non-crystalline N38Si32H30 (mass density 2.581 g cm⁻³) | r2SCAN with HSE06's shift (remark: a learned potential made the glass; this method failed a lab check: refractive index) | refractive index at 633 nm: 2.025
amorphous Si55P30K15 oxide | r2SCAN with HSE06's shift (remark: a learned potential made the glass) | computed Tauc gap: 7.26 eV | refractive index at 633 nm: 1.470
a-Fe67W12B21 (at.%) | r²SCAN (remark: a learned potential made the glass) | density: 9.353 g/cm³ | mean coordination: 12.1 | mean bond length: 2.496 Å | formation energy: 0.0876 eV/atom
non-crystalline Ge20Sb26Se54 (at.%) | r2SCAN with HSE06's shift (remark: a learned potential made the glass; this method failed a lab check: Tauc gap, between like materials) | computed Tauc gap: 1.07 eV
non-crystalline (SiO2)0.667(Y2O3)0.187(Al2O3)0.147 | r2SCAN with HSE06's shift (remark: a learned potential made the glass) | computed Tauc gap: 6.40 eV | refractive index at 633 nm: 1.686
non-crystalline Sn15Ge50Sb5Te30 (at.%) | r2SCAN with HSE06's shift (remark: a learned potential made the glass; this method failed a lab check: Tauc gap, between like materials) | computed Tauc gap: 0.256 eV
non-crystalline In2O3–Ga2O3 (60 mol% In2O3, 40 mol% Ga2O3) | r²SCAN (remark: a learned potential made the glass) | static dielectric constant: 16.4
non-crystalline (SiO2)0.711(Al2O3)0.111(GeO2)0.178 | r²SCAN (remark: a learned potential made the glass) | static dielectric constant: 4.57
non-crystalline (TiO2)0.417(SiO2)0.393(Nb2O5)0.19 | r2SCAN with HSE06's shift (remark: a learned potential made the glass) | computed Tauc gap: 4.42 eV | refractive index at 633 nm: 1.938
non-crystalline Sn6Ge15As13Se66 (at.%) | r²SCAN (remark: a learned potential made the glass) | static dielectric constant: 9.77
non-crystalline (La2O3)0.351(TiO2)0.541(GeO2)0.108 | r²SCAN (remark: a learned potential made the glass) | static dielectric constant: 22.3
non-crystalline H42B23N23C12 (mass density 2.002 g cm⁻³) | r2SCAN with HSE06's shift (remark: a learned potential made the glass; this method failed a lab check: refractive index) | refractive index at 633 nm: 2.043
amorphous Si40Se32S28 | r²SCAN (remark: a learned potential made the glass) | static dielectric constant: 5.94
non-crystalline Ge18Se82 (at.%) | r2SCAN with HSE06's shift (remark: a learned potential made the glass; this method failed a lab check: Tauc gap, between like materials) | computed Tauc gap: 1.71 eV
non-crystalline Si0.63Mg0.37O0.974N0.437 | r²SCAN (remark: a learned potential made the glass) | static dielectric constant: 7.31
non-crystalline SiO0.781N0.813 | r2SCAN+rVV10 (remark: a learned potential made the glass) | density: 2.740 g/cm³ | Young's modulus: 157 GPa | mean coordination of the cations: 3.99 | mean bond length: 1.694 Å | formation energy: -1.85 eV/atom